First-principles data

a-InGaZnO4 obtained at a quenching rate of 3 K ps⁻¹, O atom (bonded to 1 In and 3 Zn at 1.97 to 2.17 Å), defect-free, quenched sample 7 by HSE06 on r²SCAN geometries (remark: such values missed their lab check; a learned potential made the glass) => quadrupole coupling C_Q of ¹⁷O -2.65 MHz